DFT results

a lone Co ad-atom on Cu(111) was studied in RPBE (remark: the same calculation in r2SCAN+rVV10 missed its lab check on metal adatoms), where its adsorption energy from the free atom (negative if bound) equals -2.401 eV.